Calculated properties

adsorbed SiH$_{2}$I$_{2}$ on Si(110):H with every surface Si site bearing one H, adsorbed as the whole molecule, 0.80 per square nanometre by HSE06-D3//r2SCAN+rVV10 (remark: not checked against measurements) → adsorption energy (negative if bound) -0.55 eV
O vacancy near the interface of SiO2 on Si3N4 (model 2), z = 0.6 Å into a-SiO$_{2}$ (z = 0 at interface 1), bonding neighbors: 2 Si by HSE (remark: one site in one model; this method missed its lab check) → isotropic Si-29 hyperfine coupling of the atom with the most spin (charge state -1) -833.3 MHz
Ir(CH$_{2}$CHCH$_{2}$)$_{3}$* + O* → Ir(CH$_{2}$CHCH$_{2}$)$_{2}$(CH$_{2}$CHCH)* + OH* on Ir(211) (7.7 O/nm² precoverage), supercell area of 1.82 nm² by harmonic transition-state theory on optB88-vdW//rev-vdW-DF2 (remark: the same calculation in rev-vdW-DF2 missed its lab check on clean surfaces' barriers; a lower path, on which other bonds change too, may exist; may be too fast, as any rise to the separated fragments isn't counted) → log10 of the forward rate constant in s⁻¹ (200 °C, per site at unit coverages) -3.6, log10 of the forward rate constant in s⁻¹ (300 °C, per site at unit coverages) -1.0, log10 of the forward rate constant in s⁻¹ (400 °C, per site at unit coverages) 0.8
the reaction RuO(cymene)* → Ru(cymene)* + O* on Ru(10-11), cymene: p-cymene by harmonic transition-state theory on optB88-vdW//rev-vdW-DF2 (remark: the same calculation in rev-vdW-DF2 missed its lab check on barriers; an adsorbate's ring lies on the surface, and has nearly left its metal) → log10 of the forward rate constant in s⁻¹ (200 °C) 9.3, log10 of the forward rate constant in s⁻¹ (300 °C) 10.0, log10 of the forward rate constant in s⁻¹ (400 °C) 10.5
Hg-substituted InP (F-43m, 1.56% Hg occupancy on the In site, 3.1×10²⁰ cm⁻³), regular array of uncharged dopant atoms, r2SCAN+rVV10-optimized cell of the undoped host, spin-orbit effects omitted by TASK on r2SCAN geometries (remark: not checked against measurements) → band velocity relative to the undoped band's (corrected for the array's band folding, at the Fermi surface) 0.93, spectral weight kept by the unfolded band (at the Fermi surface) 83 %, share of the band on Hg (at the Fermi surface) 4.3 %, share of the band on the replaced atom before doping (at the Fermi surface) 0.4 %
reaction MoCp2Cl2* → MoCp2Cl* + Cl* on Mo(110) precovered with 5.7 CH3 per nm², supercell area of 1.75 nm² by harmonic transition-state theory on rev-vdW-DF2 (remark: this method missed its lab check on clean surfaces' barriers; any barrier to entering the layer is left out; may be too fast, as any rise to the separated fragments isn't counted) → log10 of the reaction probability per collision from the gas (300 °C, if the layer doesn't block it) -0.1
trigonal yttrium oxyfluoride, cobalt on the yttrium site ($\mathrm{Co_{Y}}$), μ$_{i}$ = μ$_{i}$(pure element) for every species by HSE (remark: a hybrid suits this metal reservoir poorly; not checked against measurements) → formation energy with Fermi level in mid gap 6.55 eV, most stable charge with Fermi level in mid gap -1 e, formation energy with Fermi level at valence band top (charge +1) 6.33 eV, formation energy with Fermi level at valence band top (charge 0) 7.39 eV, formation energy with Fermi level at valence band top (charge -1) 9.87 eV, formation energy with Fermi level at valence band top (charge -2) 15.35 eV
the second transition state in the aqueous cleavage of the W-O bond of WO2(OH)-OWO2OH (a cluster model of WO3) by HF2⁻, 1 further explicit water, etchant at 1 mol/L, a path on which the metal first binds the new group; at this point: W-F forms and H transfer by ωB97M-V/SMD//B3LYP-D4 → W-O Wiberg bond order (bond to the leaving group) 0.29, intrinsic atomic orbital charge on the central W 2.09 e, intrinsic atomic orbital charge on the leaving O -0.81 e, W-F Wiberg bond order (forming bond) 0.17
second transition state in the aqueous cleavage of the Si-N bond of Si(CH3)(NH2)2-NHSiH3 (a cluster model of SiCN) by HF with H3PO4, 3 further explicit waters, etchant at 1 mol/L, its parts already together, associative path; at this point: H transfer by ωB97M-V/SMD//B3LYP-D4 → Si-N Wiberg bond order (bond to the leaving group) 0.68, intrinsic atomic orbital charge on the central Si 1.73 e, intrinsic atomic orbital charge on the leaving N -1.04 e
zircon-type ZrSiO$_{4}$, yttrium on the zirconium site paired with phosphorus on the silicon site ($\mathrm{Y_{Zr}}$–$\mathrm{P_{Si}}$), global-minimum configuration found for each charge state by HSE (remark: not checked against measurements) → relaxation volume (charge 0) 6.5 Å³, slope of the formation energy with tensile biaxial strain in the (001) plane (charge 0) -165 meV/%, slope of the formation energy with tensile strain under uniaxial stress along [100] (charge 0) -79 meV/%
Ge-centred dangling bond with Si₂Ge back-bonds near the SiO$_{2}$/Si$_{0.5}$Ge$_{0.5}$(001) interface with Si$_{0.5}$Ge$_{0.5}$ at its own relaxed lattice constant, 1.4 Å into the Si0.5Ge0.5 from interface 1, total charge 0, reaction: Ge• + HF → Ge-F + H by HISS (remark: one path at one site in one model; not checked against measurements) → reaction energy from separated reactants to separated products 1.33 eV
H/GaN(000$\bar{1}$), reaction Zn(C2H5)2(g) + H* → ZnC2H5* + C2H6(g) (exchange with a surface group; the molecule's C atom bonds to the surface group's H atom, and the rest of the molecule stays on the surface) at a surface N atom, fractional H surface coverage 0.75, slab supercell with 1.05 nm² surface area per side by r2SCAN+rVV10 → Bader charge of the reacting N atom at the transition state -1.60 e, Bader charge of the reacting H atom at the transition state 0.35 e, Bader charge of the reacting Zn atom at the transition state 0.93 e, Bader charge of the reacting C atom at the transition state -0.34 e